lithium sulfide in P6₃/mmc, No. 194, (112̄0) facet, slab thickness = 7.8 Å by LAK → valence band maximum below the vacuum level 5.39 eV
RuTlTeO₆ in P312, No. 149, (112̄0) facet, slab thickness = 5.3 Å by hybrid DFT (HSE06) (remark: doubtful) → valence band maximum below the vacuum level 7.22 eV
MgBiS₂Br, (100)-oriented slab, ≈13-Å-thick layer, indices in the ordered crystal's lattice basis by MS-PBEl → valence band maximum below the vacuum level 5.24 eV
Ag2CdGeSe3Te in Cm, (010) surface, 4.2 Å film by DFT (PBEsol) → valence band maximum below the vacuum level 5.65 eV